At the optB88-vdW level, a (001)-oriented monoclinic TiTaO4 surface in P2/c (slab thickness = 7.5 Å) shows a density of states within about 0.2 eV of the Fermi energy of 0.523 states/eV per atom, a degree of spin polarisation around EF of 71.40 % and a largest single-site spin moment (m_max) of 0.814 μ_B.
At the r2SCAN+rVV10 level, a (010)-oriented monoclinic PdCu4 surface in C2/m (slab thickness = 3.7 Å) shows a density of states within about 0.2 eV of the Fermi energy of 0.334 states/eV per atom.
According to DFT (PBEsol), wilkmanite (Ni3Se4) has a density of states within about 0.2 eV of the Fermi energy of 0.545 states/eV per atom.
At the DFT (r2SCAN) level, a thin film exposing the (100) face of SrInP (approximately 7 Å thick, indexed in the ordered unit cell, with Ba on the outermost Sr sites) (remark: doubtful) shows a density of states within about 0.2 eV of the Fermi energy of 0.398 states/eV per atom.
According to DFT-LDA, a (001)-oriented orthorhombic La3GeS2 surface in Immm (slab thickness = 6.3 Å) has a density of states within about 0.2 eV of the Fermi energy of 0.543 states/eV per atom.
According to DFT (PBEsol), monoclinic Zr3Ga7 in C2/m has a density of states within about 0.2 eV of the Fermi energy of 0.372 states/eV per atom.
At the HSE03 level, a (100)-oriented tetragonal WCoNi2 surface in I4/mmm (slab thickness = 5.2 Å) (remark: doubtful: the cells may be in different spin or electronic states, so their differences needn't come from the stated change) shows a density of states within about 0.2 eV of the Fermi energy of 0.480 states/eV per atom.
At the SOGGA level, a thin film exposing the (110) face of AgZnTe2 (thickness ≈ 9 Å) shows a density of states within about 0.2 eV of the Fermi energy of 0.626 states/eV per atom.
At the rMS-RPBEl level, a sheet of Ni3GeTe2 in P63/mmc (2 layers) shows a density of states within about 0.2 eV of the Fermi energy of 0.532 states/eV per atom.
According to DFT (r2SCAN), a (111)-oriented L12 Ni3Ge surface (slab thickness = 4.1 Å) has a density of states within about 0.2 eV of the Fermi energy of 1.413 states/eV per atom.
According to hybrid DFT (HSE06), a (100) film of Sc2Zn2Sn (about 10 Å thick (on the ordered crystal's own axes), with Lu for the outermost Sc) has a density of states within about 0.2 eV of the Fermi energy of 0.454 states/eV per atom.
According to DFT (PBEsol), rhombohedral ordered Sn0.25Ge0.75 in R3m has a density of states within about 0.2 eV of the Fermi energy of 0.066 states/eV per atom.
According to BLYP, tetragonal AuCuIn in I4mm has a density of states within about 0.2 eV of the Fermi energy of 0.287 states/eV per atom and a mean magnitude of the group velocity on the Fermi surface of 11.57 10⁵ m/s.
According to TM, a thin film exposing the (001) face of Sc2NiAl4Si2 (approximately 9 Å thick, indexed in the ordered unit cell, with Lu on the outermost Sc sites) (remark: doubtful: the cell isn't fully relaxed) has a density of states within about 0.2 eV of the Fermi energy of 0.558 states/eV per atom.
According to DFT (r2SCAN), a thin film exposing the (11-20) face of ScVB4 (thickness of about 8 Å, with substitution of the outermost Sc by Y) has a density of states within about 0.2 eV of the Fermi energy of 0.275 states/eV per atom.
At the DFT (r2SCAN) level, monoclinic Hf2TiC2 in C2/m shows a density of states within about 0.2 eV of the Fermi energy of 0.342 states/eV per atom.
At the N12 level, a thin film exposing the (101) face of Zr5Ga3 (thickness ≈ 7 Å) shows a density of states within about 0.2 eV of the Fermi energy of 1.305 states/eV per atom.
At the DFT (r2SCAN) level, a (101)-oriented tetragonal MgZr2Au3 surface in P4/mmm (slab thickness = 11.9 Å) shows a density of states within about 0.2 eV of the Fermi energy of 0.790 states/eV per atom.
According to DFT (PBEsol), a thin film exposing the (100) face of MgNi2Si2 (approximately 11 Å thick, indexed in the ordered unit cell, with In on the outermost Mg sites) has a density of states within about 0.2 eV of the Fermi energy of 0.448 states/eV per atom.
According to LDA (VWN), TiTe2 in P63mc has a density of states within about 0.2 eV of the Fermi energy of 0.531 states/eV per atom.
According to N12, a (10-10)-oriented hexagonal Y3Au5 surface in P-62m (slab thickness = 6.3 Å) has a density of states within about 0.2 eV of the Fermi energy of 0.736 states/eV per atom.
According to SG4, AgCu6 in Immm has a density of states within about 0.2 eV of the Fermi energy of 0.280 states/eV per atom.
At the WC level, a (10-10)-oriented hexagonal CuIn surface in P6/mmm (slab thickness = 6.1 Å) (remark: doubtful) shows a density of states within about 0.2 eV of the Fermi energy of 0.439 states/eV per atom.
At the hybrid DFT (HSE06) level, a (110)-oriented orthorhombic Ti3V surface in Cmcm (slab thickness = 10.8 Å) shows a density of states within about 0.2 eV of the Fermi energy of 0.674 states/eV per atom.
According to DFT (r2SCAN), a (101)-oriented tetragonal Lu2BiO2 surface in I4/mmm (slab thickness = 3.6 Å) has a density of states within about 0.2 eV of the Fermi energy of 0.319 states/eV per atom.
According to optB88-vdW, tetragonal Zr4Al in I4/m has a density of states within about 0.2 eV of the Fermi energy of 1.262 states/eV per atom.
According to vdW-DF-cx, tetragonal SrMg4 in I4/m has a density of states within about 0.2 eV of the Fermi energy of 0.481 states/eV per atom.
According to hybrid DFT (HSE06), a (100)-oriented tetragonal ScRuNiSi2 surface in I-4m2 (slab thickness = 9.6 Å) has a density of states within about 0.2 eV of the Fermi energy of 0.305 states/eV per atom.
According to DFT (PBEsol), a (001)-oriented orthorhombic LuNiAl2 surface in Cmcm (slab thickness = 10.2 Å) has a density of states within about 0.2 eV of the Fermi energy of 0.638 states/eV per atom.
According to hybrid DFT (HSE06), the (110) surface of VW3Cr4 in P4/mmm (4.2 Å film) has a density of states within about 0.2 eV of the Fermi energy of 0.975 states/eV per atom.
According to HISS, a (101)-oriented tetragonal La3Ti2N6 surface in I4/mmm (slab thickness = 11.6 Å) has a density of states within about 0.2 eV of the Fermi energy of 0.256 states/eV per atom.
According to r2SCAN+SOC, trigonal Sc3GeS2 in P-3m1 has a density of states within about 0.2 eV of the Fermi energy of 0.350 states/eV per atom.